Task: estimate the r2SCAN result for an O atom (neighbours Zn at 1.83 Å (which has 3 O), In at 2.16 Å (5 O), In at 2.21 Å (5 O); 3.89 Å from the defect) at an O vacancy (charge +1; the missing O was bonded to 3 In and 1 Ga; nearest metals In at 2.3 Å, Ga at 2.3 Å, In at 2.4 Å, In at 2.5 Å and In at 3.6 Å) in low-density amorphous structure of InGaZnO4 at 4.75 grams per cubic centimetre (remark: not checked against measurements; a learned potential made the glass; this form is never the stable one in HSE06).
Answer: isotropic ¹⁷O hyperfine coupling -30.7 MHz, principal ¹⁷O hyperfine value (smallest in size) -16.9 MHz, principal ¹⁷O hyperfine value (middle in size) -17.2 MHz and principal ¹⁷O hyperfine value (largest in size) -57.9 MHz